Q: What does DD-PBE0 on HSE06 geometries give for Ti on the Hf site in monoclinic hafnium oxide (charge +1, spin 1/2, about C1 symmetry, nucleus: Hf with 7 O at 2.03 to 2.27 Å, 2.27 Å from the atom with the most spin) (remark: hardly checked against measurements for such a metal; the isotropic part lacks core polarization)?
A: The isotropic hyperfine coupling constant of ¹⁷⁷Hf is -12.1 MHz and the axial hyperfine constant b of hafnium-177 with A∥ = a + 2b is -0.58 MHz.